[PBEsol on rescaled r²SCAN geometries] Pd₂Si in P6̄2m, interstitial hydrogen atom, in equilibrium with H₂ at 1 bar, compound phases excluded (remark: not checked against measurements): log10 of the hydrogen solubility (atoms per host atom) at 100 °C = -9.6, log10 of the hydrogen solubility (atoms per host atom) at 400 °C = -6.6, log10 of the hydrogen solubility (atoms per host atom) at 800 °C = -5.1
[r²SCAN] Hf in P6₃/mmc, vacancy-trapped hydrogen, equilibrium vacancies, 1 bar H₂, compound formation excluded (remark: not checked against measurements): log10 of the hydrogen solubility (atoms per host atom) at 100 °C = -25.1, log10 of the hydrogen solubility (atoms per host atom) at 400 °C = -15.1, log10 of the hydrogen solubility (atoms per host atom) at 800 °C = -10.5